Calculated properties

Compound; System; Theory; Remark; Result
NH₂/NH-terminated β-Si₃N₄(0001) with 6.0 NH₂ nm⁻² and 6.0 NH nm⁻²; "N atom (in Cl4H5HfN3Ta; bonded to 2 H, Ta and Hf) of the adsorbed product of the step Hf-N-H* + TaCl5 → Hf-N-TaCl4* + HCl (earlier: HfCl4 binds at N-H and loses Cl as HCl, then NH3 replaces the grafted group's Cl with NH2, releasing HCl (three times)), coverage = 0.67/nm2"; HSE06 ΔSCF on r2SCAN+rVV10 geometries; "its lab check passed, but had no case like this; the product may have lower forms"; "core-level N 1s binding energy (from the vacuum level of the adsorbate-free surface, calibrated to one measured line) 401.78 eV; core-level N 1s binding-energy shift (relative to the substrate's own line) 1.35 eV"
SiO₂(101) (α-cristobalite, single SiOH: 4.9 nm⁻²); "N atom (in C10H31N5Ta; bonded to H, 2 C and Ta) of reacted Ta(NMe2)5 (turned into C10H31N5Ta (with H from the slab, on O)), coverage = 0.61/nm2"; HSE06 ΔSCF on r2SCAN+rVV10 geometries; "its lab check passed, but had no case like this; other products may be lower"; core-level N 1s binding energy (from the vacuum level of the adsorbate-free surface, calibrated to one measured line) 405.21 eV